First-principles data

## alpha-AuTi3 (Pm-3m), (111) surface, 11.6 Å film
GGA-PBE results
work function: 4.23 eV

## PtPdGe2 (Pmn21), (010) facet, t_film = 11.4 Å
GGA-PBEsol results
work function: 4.70 eV

## Ta3Ti (Fm-3m), (110) facet, t_film = 7.0 Å
GGA-PBE results
work function: 4.73 eV

## TiVC2 (P4/mmm), (110) facet, t_film = 6.3 Å
r²SCAN results
work function: 3.85 eV

## MnFeTe2 (P-3m1), (11-20) facet, t_film = 6.2 Å
GGA-PBE results
work function: 4.49 eV

## delta-TiH2, (110) facet, t_film = 13.9 Å
AM05 results
work function: 2.70 eV

## gamma-TiAl (P4/mmm), (110) facet, t_film = 11.9 Å
GGA-PBE results
work function: 4.06 eV

## MnP, (100) slab, ~8 Å thick, outermost P replaced by B
LDA results
work function: 4.72 eV

## ordered HfS1.5Se0.5, neutral missing S atom (v_S) (site 1 of 3) in a sheet, 36-site supercell
GGA-PBEsol results
remark: doubtful
work function: 4.87 eV

## TaS2, sheet, under +1% of biaxial strain in its plane
WC results
work function: 6.11 eV

## ordered BiSbSe0.5Te2.5, As on the Te site (As_Te) (next to 1 Bi and 2 Sb) in a sheet, 20% As doping
SCAN results
remark: doubtful
work function: 5.18 eV

## YS, (001) slab, ~11 Å thick, outermost Y replaced by Sc
HSE results
remark: doubtful: this k-mesh is coarse for a metal
work function: 2.57 eV

## Ta4N5 (I4/m), (001) facet, t_film = 4.3 Å
GGA-PBE results
work function: 3.03 eV

## Sr (Im-3m), (110) facet, t_film = 13.2 Å
LDA results
work function: 1.29 eV
expt.: Sr (Fm-3m): work function 2.74 eV (mean of literature values, surface cleanliness less certain)

## ordered NbAs0.5P0.5 (Imm2), (010) facet, t_film = 6.8 Å
GGA-PBEsol results
work function: 4.67 eV

## Ir, (110) facet, t_film = 6.8 Å
LDA results
work function: 5.11 eV
expt.: work function 5.42 eV (fcc, single crystal, (110) face, field emission retarding potential)